Computed values

Ge1 La1 Sc1 in I4/mmm (face: (0 0 1), rich: Ge) was studied in DFT-r2SCAN, where its minimum surface energy among (001) terminations at the Ge-rich end of the chemical potential range equals 0.63 J/m² and its work function Φ of the lowest-energy (001) surface termination at the Ge-rich limit equals 2.27 eV.

Ag15Hg2Al15O32 in R-3m was studied in DFT-HSE06, where its theoretical energy band gap equals 2.33 eV.

Within G0W0 from r²SCAN, α-zirconium molybdate (start: r²SCAN) is found to have a G0W0-corrected r2SCAN minimum direct band gap of 5.27 eV and an offset of the smallest direct gap above the band gap in G0W0 starting from r2SCAN of 0.08 eV.

Within DFT-r2SCAN, YMnBi2 in P63/mmc is found to have a density of 8.38 g cm⁻³, a decomposition energy ΔE_d (compound minus competing phases) of 69 meV/atom, a crystal binding energy relative to isolated atoms of 3.50 eV per atom and a total DOS at the Fermi energy of 0.15 per eV per atom.